First-principles data

1. amorphous HfO2 with 6.7 OH per nm², then modified (OH replaced by F: 0.8 per nm²), recoil ejection of HfF from the surface, kick along the outward normal to the group HfF as a whole, which has 6 Hf-O bonds to the surface and whose Hf lies 1.67 Å below the highest atom, 1.19 nm² cell at 0 K, one trajectory after a recoil of 15.4 eV: r²SCAN molecular dynamics (remark: may be off, as the trajectory didn't conserve energy well; the fragment may still share charge with the slab where its flight was stopped; a learned potential made the glass) magnetic moment summed over the atomic spheres of the HfF at 137.63 fs 0.00 μ_B, magnetic moment summed over the atomic spheres of the HfF at 170.62 fs 0.00 μ_B, magnetic moment summed over the atomic spheres of the HfF at 200.13 fs 0.00 μ_B, magnetic moment summed over the atomic spheres of the HfF at 228.26 fs 0.00 μ_B, magnetic moment summed over the atomic spheres of the HfF at 258.12 fs 0.00 μ_B